Simulation summary

| crystal | symmetry | case | method | remark | result |
|---|---|---|---|---|---|
| beta-Ga2O3 | C2/m | P on O's site, on the O site with 3 Ga neighbours at a mean 1.87 Å, net spin 1 μB at charge +2 and 0 μB at charge +1, in a metastable form at charge +2 | HSE06 | one charge is never the lowest (negative U); the host also self-traps holes; such barriers missed their lab check, and real ones can be far lower | activation barrier for capture of a hole at charge +1, Marcus model 0.00 eV |
| diamond-cubic Ge | Fd-3m | Pd on Ge's site, net spin 0 μB at charge 0 and 1 μB at charge -1 | HSE06 | the spin is unsure; the carrier changes its orbital on the way; such barriers missed their lab check, and real ones can be far lower | electron capture barrier from Marcus theory (initial charge state 0) 0.08 eV |
| zincblende zinc(II) selenide | F-43m | Pb dopant on a Zn site, net spin 1 μB at charge +1 and 0 μB at charge 0 | r2SCAN | such barriers missed their lab check, and real ones can be far lower | electron capture barrier from Marcus theory (initial charge state +1) 1.00 eV; ΔEb for hole capture, q = 0 (classical, from potential energy curves along the configuration coordinate) 0.11 eV; activation barrier for capture of a hole at charge 0, Marcus model 0.08 eV |
| bixbyite In2O3 | Ia-3 | Mo on In's site next to a vacancy of In, on the In site with 6 O neighbours at a mean 2.19 Å and the In site with 6 O neighbours at a mean 2.19 Å, net spin 0 μB at charge +2 and 1 μB at charge +1, in a metastable form at charge +1 | r2SCAN | one charge is never the lowest (negative U); the host also self-traps holes; from an extrapolated curve; such barriers missed their lab check, and real ones can be far lower | activation barrier for capture of a hole at charge +1, Marcus model 0.13 eV |